First-principles data

DD-PBE0 gives F on O's site in amorphous Ga-Zn oxide (Ga:Zn = 1:2) (at an O site originally bonded to Ga at 1.92 Å, Zn at 1.96 Å, Zn at 1.99 Å, Zn at 2.09 Å) (remark: a learned potential made the glass; not checked against measurements; one site in one model; includes a lasting rearrangement of the glass) an energy change on filling the oxygen vacancy from ½F2 (charge 0 before and +1 after, Fermi level at the conduction band edge, negative if favourable) of -3.25 eV and an energy change on filling the oxygen vacancy from ½F2 (charge +2 before and +1 after, Fermi level at the conduction band edge, negative if favourable) of -5.00 eV.

B3LYP-D4/C-PCM gives the fourth transition state in the aqueous cleavage of the Si-N bond of Si(OH)3-NHSiF3 (a cluster model of silicon nitride) by HF with H3O⁺ (3 further explicit waters, etchant at 1 mol/L, its parts already together, associative path; at this point: Si-N breaks and H transfer) a Si–N distance to the leaving group of 2.363 Å and a modulus of the imaginary frequency ωi of 175 cm-1.

ωB97M-V//ωB97X-D3(BJ) predicts that gaseous GaH2(AsH3) (name: (arsine)dihydridogallium) has a Ga 4p contribution to the hole orbital after ionisation without geometry relaxation of 56 %, a Ga 4s contribution to the hole orbital after ionisation without geometry relaxation of 16 %, a H 1s contribution to the hole orbital after ionisation without geometry relaxation of 16 %, a proportion of the orbital losing an electron on vertical ionization that is not described by the free atoms' occupied shells of 8 % and a r_rms (ionized orbital, vertical ionization) of 1.9 Å.

r2SCAN ΔSCF on r2SCAN+rVV10 geometries gives an N atom (bonded to 2 C and Si, and to Ga of the surface) of intact adsorbed SiH3(NMe2) on amorphous InGaZnO4 surface at a coverage of 6.9 OH per nm² (0.86 nm⁻² coverage) (remark: its lab check passed, but had no case like this; one small patch, and a learned potential made the glass; the surface is metastable, as it has a lower form; partly dissociated, with a bond stretched by over 18%) a binding energy Eb of the nitrogen 1s level with respect to the vacuum level of the surface without adsorbates (calibrated to one measured line) of 403.62 eV.

DD-r2SCAN predicts that the hydrogen-carbon pair (H_{i}–C_{Si}) in β-Si3N4 (net magnetization 1 μB (q = -2), 0 μB (q = -3), metastable geometry for q = -2) (remark: one charge is never the lowest (negative U)) has a ΔQ (-2/-3) of 4.39 amu^½ Å and a largest atom displacement on changing charge state, -2/-3 of 0.50 Å.

rev-vdW-DF2 gives an ordered monolayer of the alcohol C4H10O (R-OH → RO* + ½ H2, R = butyl) on bare Ru(0001) (4.54 molecules per nm², 2 per cell) (remark: this kind of calculation missed its lab check) a molecular layer thickness, taken as the vertical distance from the uncoated surface's top atom to the layer's top atom, H not counted of 5.7 Å.

r2SCAN with half a core hole gives an O atom (neighbours Zn at 1.92 Å (which has 4 O), In at 2.16 Å (6 O), In at 2.17 Å (6 O), In at 2.24 Å (5 O)) in amorphous In-Ga-Zn oxide (In:Ga:Zn = 4:1:1) (defect-free, quenched sample 4, 1 eV broadening, energy scale calibrated to ZnO's measured peak) (remark: such values missed their lab check; a learned potential made the glass) an O K-edge XANES onset energy at σ = 0.25 Mb of 532.01 eV, an O K-edge absorption centroid position in the 528–548 eV window of 538.40 eV, an O K-edge XAS peak position (1st of 2 peaks) of 533.6 eV and a hν at the 2nd of 2 O K-edge absorption maxima of 538.2 eV.

CCSD(T)//ωB97X-D3(BJ) gives gaseous SiCl2(NMe2) (name: dichloro(dimethylamido)silicon) (remark: not checked against measurements) a vertical ionization potential of 7.66 eV, an IE_ad of 6.60 eV, an EA_v of 1.16 eV, an AEA of 2.30 eV and a vertical detachment energy (VDE) of the anion of 3.30 eV.

r2SCAN meta-GGA gives an O atom (bonded to 4 In; 2.58 Å from the defect) at an O vacancy holding one H (charge +1; as H on metal; the missing O was bonded to 2 In and 1 Ga; nearest metals In at 1.8 Å, In at 2.0 Å, Ga at 2.8 Å, In at 3.6 Å and Ga at 3.7 Å) in amorphous ternary oxide containing indium and gallium in a mole ratio of 1 to 1 (remark: not checked against measurements; a learned potential made the glass; includes a lasting rearrangement of the glass; without the cell's charged background, about 0.2 eV higher per unit of positive charge; with the core hole its sign may differ) an initial-state chemical shift of the O 1s binding energy from its mean in the defect-free film of -0.01 eV and a change in the atom's initial-state O 1s binding energy on introducing the defect of -0.16 eV.

DFT (PBEsol) gives Pca2_1 Hf0.5Zr0.5O2:Ge with 3.12% Ge on the cation sublattice and 1.56% uncompensated O vacancies on the O sublattice (stress-free, one SQS (Zr16Hf15GeO63), homogeneous switching, polar layers become spacers and spacers become polar) (remark: not checked against measurements) an energy of the switched state referenced to the as-built state, dopants staying on the same sites of 17.3 meV per formula unit and a spontaneous polarisation along c, taken as half the switched charge of 49.8 μC/cm2.

HISS predicts that the gold interstitial in low quartz (SiO2) (net magnetization 1 μB (q = 0), 0 μB (q = -1), metastable geometry for q = 0) (remark: one charge is never the lowest (negative U); such values missed their lab check) has a Franck–Condon relaxation energy in charge state 0 after a vertical transition from charge state -1 of 1.02 eV, a Huang–Rhys factor in charge state 0, starting from the geometry of charge state -1 of 31, a ħω_eff, charge state q = 0, along the 0/-1 configuration coordinate of 24 meV, a Franck–Condon relaxation energy in charge state -1 after a vertical transition from charge state 0 of 1.09 eV, a Huang–Rhys factor in charge state -1, starting from the geometry of charge state 0 of 33 and a ħω_eff, charge state q = -1, along the 0/-1 configuration coordinate of 25 meV.

r2SCAN meta-GGA predicts that MoSi2 in I4/mmm (C11b structure, under a constant hydrostatic pressure of 4 GPa, in tension along [100], other stresses relaxed, stress and strain counted from the hydrostatic state) (remark: past the first instability in r2SCAN) has an effective elastic modulus of the slowest sound wave at tensile strain ε = 15% of 67.2 GPa.

HSE06 ΔSCF on r2SCAN geometries gives the tin-nitrogen pair (Sn_{Zn}–N_{O}) in zincite (ZnO) (charge +1, atom: Sn with 1 N at 1.97 Å and 3 O at 2.00 to 2.02 Å, part of the defect) (remark: such values missed their lab check, which had only other elements) a Sn 3d binding energy minus that of tin substituting for zinc in charge state +2 of -1.16 eV.

HSE06 hybrid DFT predicts that Cl doping on the O site in an amorphous HfO2 capacitor stack with Pt(111) electrodes on both sides (d = 2.1 Å from the electrode's outermost plane, interface 1, 2 Hf + 1 Pt coordination, 9.9×10¹³ cm^-2) (remark: one site in one model; includes another atom's leaving its site; includes a wider rearrangement of the stack; run without spin; not checked against measurements) has a formation energy at the Fermi energy of the electrode, using Cl2 and O2 molecules as chemical potential references of 2.17 eV.

scalar-relativistic r2SCAN predicts that a neutral C atom interacting with a neutral Ir atom in vacuum (lowest potential curve found, separated-atom asymptote set to zero) (remark: not checked against measurements) has a pair potential V(r) at r = 0.2 Å of 7286.6 eV, a pair potential V(r) at r = 0.25 Å of 4467.7 eV, a pair potential V(r) at r = 0.3 Å of 2919.3 eV, a pair potential V(r) at r = 0.35 Å of 1967.1 eV, a pair potential V(r) at r = 0.4 Å of 1360.7 eV and a pair potential V(r) at r = 0.45 Å of 967.8 eV.

r2SCAN meta-GGA predicts that F on O's site in a stack of amorphous HfO2 and amorphous SiO2 between TiN(001) electrodes with 1.7 more O per nm² (11.0 Å from the electrode's outer plane at interface 1 (with the amorphous HfO2) and 1.2 Å from the boundary between the oxides, in the amorphous HfO2, at a site bonded to 3 Hf, 8.6×10¹³ per cm²) (remark: one site in one model) has a defect charge state with EF aligned to the electrode Fermi level of 1 e, an electron transfer to the electrode from the defect (QTAIM/Bader), number of electrons of 0.39, a net Bader charge of the F atom of -0.80 e and a shortest bond length of the F atom, to Hf of 2.06 Å.

PBE0-D3(BJ)//ωB97X-D3(BJ) predicts that the reaction CH2FCH2F(g) + e⁻ → CH2FCHF⁺(g) + H(g) + 2e⁻ (parent molecule: 1,2-difluoroethane) has a 0 K thermochemical limit for the reaction of 12.54 eV.

r2SCAN+rVV10//rev-vdW-DF2 predicts that the reaction SiBrCl* → SiCl* + Br* on Si-terminated C54-TiSi2(111) (remark: the same calculation in rev-vdW-DF2 missed its lab check; the saddle has no imaginary mode on a rigid slab; the saddle is mainly another motion than the bond's breaking) has a forward barrier Ea,fwd, referenced to the adsorbed reactant of 0.55 eV.

binary-encounter-Bethe (BEB) theory on Hartree-Fock orbitals with an ωB97M-V threshold predicts that gaseous BMe2(OEt) (name: ethoxydimethylborane) (remark: not checked against measurements) has a Maxwellian electron-impact ionization rate coefficient at Te = 2 eV of 1.7e-16 m³/s, a Maxwellian electron-impact ionization rate coefficient at Te = 3 eV of 1.7e-15 m³/s, a Maxwellian electron-impact ionization rate coefficient at Te = 5 eV of 1.4e-14 m³/s and a Maxwellian electron-impact ionization rate coefficient at Te = 10 eV of 8.6e-14 m³/s.

transition-state theory on optB88-vdW//r2SCAN+rVV10 gives the reaction O-[C5H13O2Si]* + MoO2Cl2 → O-MoOCl2(O[C5H13O2Si])* at a full inhibitor layer of trimethoxy(propyl)silane (bound by Si(nPr)(OMe)3 + H* → SiC5H13O2* + CH4O; 2.3 per nm²) on hydroxylated (-111) surface of monoclinic ZrO2, with 4.5 bridging OH groups per nm² (1.33 nm² supercell, gas pressure 10 Pa) (remark: not checked against measurements; from a constrained structure, not a true saddle; other bonds change too; the product can fall back, so it assumes a further step that takes 1 s; the true top may be higher; with estimated vibrations) a log10 of net reaction events per site per second at 250 °C, disregarding competing reactions of -11.5, a log10 of net reaction events per site per second at 400 °C, disregarding competing reactions of -12.2 and a log10 of net reaction events per site per second at 550 °C, disregarding competing reactions of -12.7.

transition-state theory on optB88-vdW//r2SCAN+rVV10 predicts that tetrakis(ethylmethylamido)hafnium adsorbed on a full inhibitor layer of aniline (bound by aniline → C6H6N* + ½ H2; 2.0 per nm²) on clean W(110) (1.48 nm² supercell, gas pressure 10 Pa) (remark: not checked against measurements; with estimated vibrations) has a log10 θeq of the intact molecule at 250 °C, neglecting reactions of -5.0.

PBEsol on r2SCAN geometries predicts that the recoil ejection of SiF from the surface of Si(100)-(2×1), with one F on each dimer atom (kick along the outward normal to the group SiF as a whole, which has 3 Si-Si bonds to the surface and whose Si lies 1.51 Å below the highest atom, 1.18 nm² cell at 0 K) (remark: the same calculation in r2SCAN missed its lab check on differences between elements' cohesive energies) has a rigid separation energy of neutral SiF from the surface (no atoms relaxed) of 6.13 eV.

HSE06 (partly with r2SCAN force constants) + T-matrix and Boltzmann transport predicts that the silicon interstitial in diamond (C) (neutral defect with 2 unpaired electrons, concentration 1 × 10²⁰ cm⁻³) (remark: the same calculation in r2SCAN missed its lab check; leaves out scattering by the defect's spin or reorientation; from a small supercell, whose images affect the defect strongly) has a phonon thermal conductivity degradation (T = 300 K) of 76 % and an additional thermal resistivity at 300 K of 1.2 m K/kW.

DD-PBE0 predicts that N on O's site in amorphous In-Ga-Zn oxide (In:Ga:Zn = 3:2:1) (at an O site originally bonded to Ga at 1.87 Å, Zn at 2.04 Å, Zn at 2.09 Å, In at 2.10 Å) (remark: a learned potential made the glass; not checked against measurements, and a related check on crystals missed; a single hole may be bound too weakly; one site in one model; includes a lasting rearrangement of the glass) has an effective correlation energy U of -0.13 eV.

HSE06 on r2SCAN geometries gives interstitial Cu at the inversion domain boundary of the type IDB* on (10-10) in GaN in P63mc (charge +1) (remark: not checked against measurements) a segregation energy for the most stable site in the planar fault, with negative values meaning binding of -0.944 eV.

r2SCAN + T-matrix and Boltzmann transport predicts that arsenic substituting for indium in zinc-blende InP in F-43m (charge state +2, free-carrier scattering neglected, defect concentration 1 × 10²⁰ cm⁻³) (remark: this method missed its lab check on dopants that give free carriers; the defect's scattering is probably a little low) has a lattice thermal conductivity κL at 300 K for a boundary mean free path of 20 nm of 3.75 W m⁻¹ K⁻¹, a lattice thermal conductivity κL at 300 K for a boundary mean free path of 100 nm of 8.43 W m⁻¹ K⁻¹ and a lattice thermal conductivity κL at 300 K for a boundary mean free path of 1000 nm of 18.7 W m⁻¹ K⁻¹.

transition-state theory on r2SCAN+rVV10 gives the reaction O-H* + AlMe2(OiPr) → O-AlMe2* + iPrOH (AlMe2(OiPr) = isopropoxodimethylaluminium) at a full inhibitor layer of (dimethylamino)trimethylsilane (bound by SiMe3(NMe2) + H* → SiC3H9* + C2H7N; 2.7 per nm²) on a-Al2O3 with a surface OH coverage of 7.2 per nm² (1.11 nm² supercell, gas pressure 10 Pa) (remark: not checked against measurements; from a constrained structure, not a true saddle; one patch of a glass that a learned potential made; the slab has a lower form; the top may be a constrained point on the way into the layer; with estimated vibrations) a log10 of net reaction events per site per second at 150 °C, disregarding competing reactions of -2.7, a log10 of net reaction events per site per second at 250 °C, disregarding competing reactions of -3.4 and a log10 of net reaction events per site per second at 350 °C, disregarding competing reactions of -3.8.

r2SCAN+rVV10 gives the band of the Si-Si stretch of SiH bonded to two Cl and Si (mixed with the motion of the slab's own bonds; symmetric Si-Cl stretch of Cl bonded to Si; one mode per cell) at the reacting site after the step SiH2Cl2(g) → SiHCl2* + H* (at the two atoms of one dimer (bare Si and bare Si)) on clean Si0.25Ge0.75(001)-2×1 (2.5 nm² surface cell) (remark: the product may have lower forms) a mean length of the bonds involved in the stretch of 2.317 Å, a Cartesian harmonic force constant k coupling the two atoms along their bond of 10.0 eV/Å² and a contribution of the assigned motion to the band of 30 %.

ωB97M-V/C-PCM//B3LYP-D4 predicts that Si–O bond cleavage by aqueous F⁻ in the low-k organosilicate cluster model Si(CH3)(OH)2-OSiH3 (associative attack at 1 molar etchant, with 3 more water molecules included explicitly) (remark: this method missed its lab check; the change with temperature is unreliable) has a common logarithm of the transition-state theory (TST) rate per bond per second in 1 molar etchant at 80 °C of 2.2.

RPBE predicts that η2-AlCu (remark: not checked against measurements) has a ρλ product (constant mean free path), xx, along a of 14.8 ×10⁻¹⁶ Ω m², a (ρλ)_yy along b, constant mean free path of 10.9 ×10⁻¹⁶ Ω m², a product of resistivity and mean free path (ρλ)_zz at constant λ of 12.1 ×10⁻¹⁶ Ω m², a (ρλ)_xz, constant mean free path of 1.81 ×10⁻¹⁶ Ω m² and a direction-averaged ρ₀λ product (constant mean free path approximation) of 12.3 ×10⁻¹⁶ Ω m².

r2SCAN-D4//ωB97X-D3(BJ) gives the reaction ZrCl3(OSiH3)(g) + e⁻ → ZrCl2(OSiH3)⁺(g) + Cl(g) + 2e⁻ (remark: not checked against measurements) a 0 K thermochemical limit for the reaction of 12.26 eV.

RPBE//rev-vdW-DF2 predicts that TaI4* on Si-terminated TaSi2(10-12) (remark: the same calculation in rev-vdW-DF2 missed its lab check on binding energies) has an adsorption free energy in the harmonic approximation at 200 °C and 10 Pa of -0.49 eV, an adsorption free energy in the harmonic approximation at 300 °C and 10 Pa of -0.20 eV and an adsorption free energy in the harmonic approximation at 400 °C and 10 Pa of 0.09 eV.